First-principles data

According to PBEsol, fluorite-type neptunium dihydride (remark: not the ground state; doubtful) has a density of states within about 0.2 eV of the Fermi level of 1.467 states/eV per atom.